DFT results

1. Ru(0001) with no preadsorbed species, band of the C-H stretch of CH bonded to two C and Ru (7 modes per cell) at the reacting site after the step RuCp2 → C10H9Ru* + H* (RuCp2 dissociates at a C-H bond of a ring), 1.0 nm² cell: rev-vdW-DF2 (remark: such values missed their lab check in r2SCAN+rVV10; the product may have lower forms) harmonic wavenumber (intensity-weighted mean) 3140 cm-1
2. hydroxylated monoclinic HfO2(-111), with 2.3 terminal OH and 2.3 bridging OH per nm², band of the Hf-O stretch of O bonded to Hf and Mo (mixed with the antisymmetric Hf-O stretch of O bonded to three Hf and Mo; Mo-O stretch of O bonded to three Hf and Mo; one mode per cell) at the reacting site before the step O-H* + O-MoO2Cl* → (O)2MoO2* + HCl (earlier: MoO2Cl2 binds at O-H and loses Cl as HCl), 1.3 nm² cell: GGA-PBEsol (remark: such values missed their lab check in r2SCAN+rVV10; other bonds also changed, which the equation doesn't show) harmonic wavenumber 493 cm-1
3. (101)-oriented alpha-cristobalite SiO₂ with 4.9 Q3 Si-OH surface sites per nm², band of the O-H stretch of hydrogen-bonded OH bonded to Hf and Si (one mode per cell) at the reacting site before the step O-HfCl3* + H → O-HfCl2* + HCl (earlier: HfCl4 binds at O-H and loses Cl as HCl), 1.6 nm² cell: GGA-PBEsol (remark: such values missed their lab check in r2SCAN+rVV10) harmonic wavenumber 3267 cm-1
4. wurtzite GaN in No. 186, nearest-neighbor Nᵢ–Nᵢ pair, charge 0, C1 symmetry, local vibrational mode: the 2nd highest of 7 found about its light atoms, mainly a stretch of N-N: HSE06 at r2SCAN's lattice harmonic wavenumber 1252 cm-1
5. hexagonal La₂O₃, nearest-neighbor Al_La–Al_La pair, charge 0, Ci but nearly C2h symmetry, local vibrational mode: the 2nd highest of 7: RPBE at r2SCAN's lattice (remark: its lab check passed, but had no case like this) harmonic wavenumber 705 cm-1
6. β-Si₃N₄(0001) with NH₂ and NH coverages of 6.0 and 6.0 nm⁻², band of the Si-N stretch of NH2 bonded to Si (mixed with the Si-N stretch of NH2 bonded to Hf and Si; 2 modes per cell) at the reacting site before the step N-HfCl2(NH2)* + NH3 → N-HfCl(NH2)2* + HCl (earlier: HfCl4 binds at N-H and loses Cl as HCl, then NH3 replaces the grafted group's Cl with NH2, releasing HCl), 1.5 nm² cell: GGA-PBEsol (remark: such values missed their lab check in r2SCAN+rVV10; less sure, as it couples to atoms that were held) harmonic wavenumber (intensity-weighted mean) 799 cm-1
7. Mo(110) with no preadsorbed species, band of the antisymmetric stretch of H bonded to Mo and Si (mixed with the symmetric stretch of H bonded to Mo and Si; 2 modes per cell) at the reacting site before the step SiH3* → SiH2* + H* (earlier: SiH4 dissociates at its bond to H), 1.1 nm² cell: rev-vdW-DF2 (remark: such values missed their lab check in r2SCAN+rVV10) harmonic wavenumber (intensity-weighted mean) 1020 cm-1
8. Ge(100)-(2×1), with one H on each dimer atom, band of the N-C stretch of CH3 bonded to N (mixed with the N-C stretch of CH2 bonded to C and N; C-C stretch of CH3 bonded to C; the higher in wavenumber of 2 such; 2 modes per cell) at the reacting site after the step Ge-H* + Hf(NEtMe)4 → Ge-Hf(NEtMe)3* + HNEtMe, 1.3 nm² cell: rev-vdW-DF2 (remark: the product may have lower forms) harmonic wavenumber (intensity-weighted mean) 1115 cm-1